Q: What does r²SCAN+rVV10 give for In3AsSe3 (space group Cm)?
A: The magnetization M is 0.0 Bohr magnetons per atom.

Q: What does r²SCAN+rVV10 give for TiSb$_2$O$_5$ (space group Imm2)?
A: The magnetization M is 0.0 Bohr magnetons per atom.

Q: What does HSE06+D3 give for PSI (space group Ama2)?
A: The magnetization M is 0.0 Bohr magnetons per atom.

Q: What does r2SCAN meta-GGA give for KAsS2 (space group Cc)?
A: The magnetization M is 0.0 Bohr magnetons per atom.

Q: What does r²SCAN+rVV10 give for ThTe$_2$ (space group Pnma)?
A: The magnetization M is 0.0 Bohr magnetons per atom.

Q: What does r²SCAN+rVV10 give for Hf$_2$Cu (space group I4/mcm)?
A: The magnetization M is 0.0 Bohr magnetons per atom.

Q: What does r²SCAN+rVV10 give for Sn2TeSe3 (space group C2/m)?
A: The magnetization M is 0.0 Bohr magnetons per atom.

Q: What does r²SCAN+rVV10 give for TlBiZr$_2$Cl$_4$ (space group P-6m2)?
A: The magnetization M is 0.0 Bohr magnetons per atom.

Q: What does rev-vdW-DF2 give for ZnBe2Br6 (space group Pmm2)?
A: The magnetization M is 0.0 Bohr magnetons per atom.

Task: estimate the r2SCAN meta-GGA result for BaHI (space group P4/nmm).
Answer: magnetization M 0.0 Bohr magnetons per atom

Q: What does r2SCAN meta-GGA give for YbMg4S5 (space group R-3m)?
A: The magnetization M is 0.0 Bohr magnetons per atom.

Q: What does r2SCAN meta-GGA give for RbLiTeO$_3$ (space group R3m)?
A: The magnetization M is 0.0 Bohr magnetons per atom.